Computed values

Within ωB97M-V//r2SCAN+rVV10, clean monoclinic WO3(001) substrate after NH3 adsorption (coverage 0.92 per nm², intact) is found to have an adsorption energy, negative when adsorption is favourable of -1.53 eV. Within HSE, the fluorine–fluorine complex (F_i–F_i) in quartz (SiO2) (P3_221) (charge -1, spin 1/2, about C1 symmetry) (remark: this charge is never the stable one; HSE06, which gave the structure, may spread the hole too far) is found to have a total spin-up minus spin-down population of the F atoms of 0.01 electrons, a total spin-up minus spin-down population of the O atoms of 1.00 electrons and a total spin-up minus spin-down population of the Si atoms of -0.01 electrons. Hf on Al's site next to O on N's site in wurtzite AlN (P63mc) (in its lowest form at each charge) was studied in HSE (remark: not checked against measurements), where its lowest eigenvalue of the elastic dipole tensor in charge state +1, with the Fermi level at the VBM (positive for lattice expansion) equals 7.8 eV, its middle eigenvalue of the elastic dipole tensor, charge state +1, EF at the valence band maximum (positive for lattice expansion) equals 9.7 eV and its largest eigenvalue of the defect force-dipole tensor at charge +1, with the Fermi level at the valence band edge (positive when the defect expands the lattice) equals 15.4 eV. the gas-phase silylation Ir(acac)(CO)2 + SiH4 → Ir(SiH3)(CO)2 + Hacac (Hacac: acetylacetone (enol), acac: acetylacetonate) was studied in ωB97M-V//ωB97X-D3(BJ), where its quantum tunnelling correction factor at 100 °C from the Eckart model for the highest transition state equals 1, its quantum tunnelling correction factor at 200 °C from the Eckart model for the highest transition state equals 1, its quantum tunnelling correction factor at 300 °C from the Eckart model for the highest transition state equals 1 and its quantum tunnelling correction factor at 400 °C from the Eckart model for the highest transition state equals 1. Within r²SCAN, the (4,3) SF on the (0001) plane of SiC (P6_3mc) (6H polytype, Zhdanov numbers counted towards the Si face, repeated every 48 Å) (remark: not checked against measurements) is found to have a calculated BGN of 0.174 eV, a ΔE_VBM (E_VBM minus that of the perfect crystal) of 0.001 eV and a CBM shift relative to the perfect crystal of -0.173 eV. Al on Ga's site next to N on O's site in InGaZnO4 (P2/m) (with its cations ordered, in its lowest form at each charge) was studied in HSE (remark: the supercell may bias an open shell's anisotropy; not checked against measurements), where its strain derivative of the defect formation energy, dE_f/dε, for biaxial tension in the (001) plane, q = +2, EF at the VBM equals 129 meV/% and its dE^f/dε under [100] uniaxial tension, charge state +2, EF = EV equals -20 meV/%. Within detailed balance with unit sticking on rev-vdW-DF2, cyclo-CH2CH2CH2CH2CH2CH2 adsorbed on Rh(211) (remark: this method missed its lab check on binding energies) is found to have a log10 k_des(200 °C) in s⁻¹ of 7.0, a log10 k_des(300 °C) in s⁻¹ of 8.5 and a log10 k_des(400 °C) in s⁻¹ of 9.4. An O atom (of a hydroxyl; neighbours Zn at 2.11 Å (which has 4 O), In at 2.26 Å (6 O), In at 2.28 Å (5 O); H at 0.977 Å; 0.98 Å from the defect) at interstitial H (charge +1; as a hydroxyl; nearest metals In at 2.6 Å, In at 2.7 Å, Zn at 2.9 Å, In at 2.9 Å and In at 3.1 Å) in amorphous InGaZnO_x (In/Ga/Zn molar ratio 3/1/1) was studied in r²SCAN (remark: not checked against measurements; a learned potential made the glass; without the cell's charged background, about 0.2 eV higher per unit of positive charge; with the core hole its sign may differ), where its O 1s XPS binding energy shift (initial-state approximation) referenced to the mean of all O sites in the defect-free film equals 1.14 eV and its change in the atom's initial-state O 1s binding energy on introducing the defect equals 1.44 eV. Within r2SCAN+rVV10, the reaction SiCl3* + H* → SiCl2* + HCl(g) (elimination from an adsorbed fragment; the group's Cl leaves with the other site's H, and its Si atom bonds to that site) at two bonded surface atoms (Si-SiCl3 and Si-H) on silicon (110) passivated with hydrogen except at the sites involved (1.25 nm² cell) is found to have a change in the supercell dipole moment along the outward surface normal from the pre-reaction surface to the TS of -0.30 e Å, a Hirshfeld charge Q_Hirsh (reacting H, TS) of -0.03 e, a Hirshfeld charge Q_Hirsh (reacting Cl, TS) of -0.26 e and a change in slab dipole per cell along the outward normal from before to after the step, once any volatile product has left of 0.04 e Å. Pca2₁ HfO2 with 37.5% Ce on the cation sites (stress-free, one quasi-random Hf20Ce12O64 cell) was studied in r2SCAN+rVV10 (remark: the polar phase is strongly distorted), where its mean atomic charge of Ce from Bader analysis equals 2.41 e, its mean atomic charge of Hf from Bader analysis equals 2.73 e and its mean atomic charge of O from Bader analysis equals -1.30 e. Within r²SCAN, a Zn atom (bonded to 4 O; to 3 O without the defect; 3.24 Å from the defect) at an O vacancy holding one H (charge +1; as H on metal; the missing O was bonded to 4 Zn; nearest metals Zn at 1.7 Å, Zn at 2.1 Å, Zn at 2.8 Å, Zn at 3.2 Å and Zn at 3.6 Å) in gallium zinc oxide (amorphous, 1 Ga per 5 Zn) (remark: not checked against measurements; a learned potential made the glass; includes a lasting rearrangement of the glass; without the cell's charged background, about 0.2 eV higher per unit of positive charge; with the core hole its sign may differ) is found to have a Zn 1s XPS binding energy shift (initial-state approximation) referenced to the mean of all Zn sites in the defect-free film of 0.62 eV and a change in the atom's initial-state Zn 1s binding energy on introducing the defect of 0.12 eV. Within r²SCAN, N on O's site with added F near the interface of amorphous SiO2 on amorphous InGaZnO4 (model 2) (6.4 Å into the amorphous InGaZnO4 from interface 1) (remark: one site in one model; a metastable level in HSE06; the glass itself may hold the carrier; includes a wider rearrangement of the stack; its depth differs with its charge; the same calculation in HSE06 missed its lab check) is found to have a (0/-1) charge transition level above the VBM of amorphous InGaZnO4 of 0.81 eV.